Simulation summary

PBEsol predicts that ordered AuHgScTe0.5S2.5 (P1) (remark: doubtful: two programs disagree under PBEsol) has a direction-averaged hole mass mh (harmonic mean) of 1.207 m_0. PBEsol gives Al4SnO8 (C2/m) a direction-averaged hole mass mh (harmonic mean) of 3.646 m_0, a G_VRH of 87.31 GPa, a Hill Young's modulus EH of 223.2 GPa, a Poisson's ratio νH in the Hill approximation of 0.278 and a speed of sound (longitudinal, polycrystalline) of 8.162 km/s. OFR2 predicts that Na2PbCdCl6 (R3) has a direction-averaged hole mass mh (harmonic mean) of 1.885 m_0. r²SCAN+D3(BJ) predicts that Na5CuSb2 (R-3m) has a direction-averaged hole mass mh (harmonic mean) of 0.491 m_0. HSE06 gives Be4Te3O (P-43m) a direction-averaged hole mass mh (harmonic mean) of 0.342 m_0. r²SCAN+D3(BJ) gives YCuSTe (R-3m) a direction-averaged hole mass mh (harmonic mean) of 0.580 m_0. r²SCAN predicts that B6Sb5P (P31m) has a direction-averaged hole mass mh (harmonic mean) of 0.287 m_0, a maximum zone-centre vibrational frequency of the computational cell of 687.7 1/cm and a mixing energy relative to BP and BSb in the P63mc structure of 37.30 meV atom⁻¹. r²SCAN+rVV10 predicts that Ag2MgSiO4 (I-42m) has a direction-averaged hole mass mh (harmonic mean) of 2.588 m_0. r²SCAN gives TaPtTl (F-43m) a direction-averaged hole mass mh (harmonic mean) of 0.544 m_0. PBEsol predicts that NaLiTe (P4/nmm) (remark: doubtful) has a direction-averaged hole mass mh (harmonic mean) of 0.459 m_0. HLE17 predicts that Sr2HgO3 (I4/mmm) (remark: doubtful) has a direction-averaged hole mass mh (harmonic mean) of 0.988 m_0. r²SCAN gives CuZn2AlS4 (I-42m) a direction-averaged hole mass mh (harmonic mean) of 0.779 m_0.